Simulation summary

## Au2AgSn (P4/mmm)
DFT (LDA) results
volume per atom: 18 A^3/atom

## monoclinic NiZrHfS4 (Cm, #8)
DFT-r2SCAN results
volume per atom: 19 A^3/atom